{"formula": "(0001) face of beta-Si₃N₄ carrying 6.0 NH₂ sites and 6.0 NH sites per nm²", "case": "band of the rock of CH2 bonded to C and N (mixed with the rock of CH3 bonded to C; rock of NH2 bonded to Si; the lower in wavenumber of 2 such; one mode per cell) at the reacting site after the step N-H* + Hf(NEtMe)4 → N-Hf(NEtMe)3* + HNEtMe, cell area 1.5 nm²", "xc": "rev-vdW-DF2", "remark": "such values missed their lab check in r2SCAN+rVV10; the product may have lower forms", "ω_harm [cm^-1]": 794}
{"formula": "c-Si", "case": "pair made of gallium on a lattice site and the carbon interstitial, charge 0, C2v symmetry, local vibrational mode: the 2nd highest of 2, mainly a stretch of Ga-C", "xc": "r2SCAN meta-GGA", "harmonic vibrational wavenumber [cm^-1]": 672, "vibrational wavenumber in the harmonic approximation using a cell with 64 sites and a single k point [cm^-1]": 661, "vibrational frequency in the harmonic approximation with the defect's C labelled as ¹³C rather than ¹²C [cm^-1]": 649}
{"formula": "hydroxylated m-HfO₂(1̄11) (2.3 terminal OH and 2.3 μ-OH per nm²)", "case": "band of the rock of CH2 bonded to C and Zn (one mode per cell) at the reacting site after the step O-H* + ZnEt2 → O-ZnEt* + C2H6, cell area 1.3 nm²", "xc": "rev-vdW-DF2", "remark": "such values missed their lab check in r2SCAN+rVV10; the product may have lower forms", "ω_harm [cm^-1]": 624}
{"formula": "α-cristobalite SiO2(101) with 4.9 NH2 per nm²", "case": "loss peak (mostly the scissor of NH2 bonded to Si; the higher in wavenumber of 2 such) in the infrared difference spectrum (after less before, reacting groups only, field normal to the surface, 20 cm-1 line width) of the step N-H* + HfCl4 → N-HfCl3* + HCl, 1.6 nm² cell", "xc": "r2SCAN+rVV10", "remark": "such values missed their lab check in r2SCAN+rVV10; one of several forms of this termination; the product may have lower forms", "ω_harm [cm^-1]": 1601}